{"formula": "gas-phase dissociation Si(CH2SiMe3)F3 → SiF3 + CH2SiMe3", "xc": "B2GP-PLYP-D3(BJ)//ωB97X-D3(BJ)", "remark": "not checked against measurements", "dissociation energy at 0 K [eV]": 4.36}
{"formula": "dissociation of PH2(SH) into PH(SH) and H in the gas phase", "xc": "PBE0-D3(BJ)//ωB97X-D3(BJ)", "remark": "not checked against measurements", "dissociation energy at 0 K [eV]": 3.05}
{"formula": "Ga–I bond in gas-phase GaI", "xc": "r²SCAN-D4//ωB97X-D3(BJ)", "remark": "not checked against measurements", "dissociation energy at 0 K [eV]": 3.51}
{"formula": "dissociation of AsF2 into AsF and F in the gas phase", "xc": "CCSD(T)//ωB97X-D3(BJ)", "remark": "not checked against measurements", "dissociation energy at 0 K [eV]": 4.54}
{"formula": "gas-phase dissociation FeCp → Fe + Cp", "xc": "ωB97M-V//ωB97X-D3(BJ)", "remark": "not checked against measurements; unsure, as CCSD(T) disagrees; a ground state's spin is unsure", "dissociation energy at 0 K [eV]": 2.34}
{"formula": "gas-phase dissociation ZrCl(OMe)3 → Zr(OMe)3 + Cl", "xc": "B2GP-PLYP-D3(BJ)//ωB97X-D3(BJ)", "remark": "not checked against measurements", "dissociation energy at 0 K [eV]": 5.22}
{"formula": "SnH2(C2H4) → SnH2 + C2H4 (gas phase)", "xc": "r²SCAN-D4//ωB97X-D3(BJ)", "remark": "not checked against measurements", "dissociation energy at 0 K [eV]": 0.68}
{"formula": "gas-phase dissociation IrCp(C4H6) → IrCp + 1,3-C4H6", "case": "ligand: butadiene", "xc": "B2GP-PLYP-D3(BJ)//ωB97X-D3(BJ)", "remark": "not checked against measurements", "dissociation energy at 0 K [eV]": 5.02}
{"formula": "dissociation of W(O)H into WO and H in the gas phase", "xc": "PBE0-D3(BJ)//ωB97X-D3(BJ)", "remark": "not checked against measurements; a ground state's spin is unsure", "dissociation energy at 0 K [eV]": 2.86}
{"formula": "gas-phase dissociation SeH(vinyl) → Se(vinyl) + H", "xc": "B2GP-PLYP-D3(BJ)//ωB97X-D3(BJ)", "remark": "not checked against measurements", "dissociation energy at 0 K [eV]": 3.02}
{"formula": "the gas-phase dissociation BH2(tBu) → BH(tBu) + H", "xc": "B2GP-PLYP-D3(BJ)//ωB97X-D3(BJ)", "remark": "not checked against measurements", "dissociation energy at 0 K [eV]": 4.38}
{"formula": "gas-phase dissociation SiH2(nBu) → SiH(nBu) + H", "xc": "CCSD(T)//ωB97X-D3(BJ)", "remark": "not checked against measurements", "dissociation energy at 0 K [eV]": 2.86}
{"formula": "gas-phase dissociation InMe(OiPr) → InMe + OiPr", "xc": "r²SCAN-D4//ωB97X-D3(BJ)", "remark": "not checked against measurements", "dissociation energy at 0 K [eV]": 2.00}
{"formula": "the gas-phase dissociation HfI(NMe2) → HfI + NMe2", "xc": "PBE0-D3(BJ)//ωB97X-D3(BJ)", "remark": "not checked against measurements", "dissociation energy at 0 K [eV]": 4.14}
{"formula": "the gas-phase dissociation Si(NMe2)4 → Si(NMe2)3 + NMe2", "xc": "B2GP-PLYP-D3(BJ)//ωB97X-D3(BJ)", "remark": "not checked against measurements", "dissociation energy at 0 K [eV]": 4.20}
{"formula": "gas-phase dissociation GeMe2(CF3) → GeMe2 + CF3", "xc": "ωB97M-V//ωB97X-D3(BJ)", "remark": "not checked against measurements; a structure keeps a stray imaginary mode", "dissociation energy at 0 K [eV]": 2.13}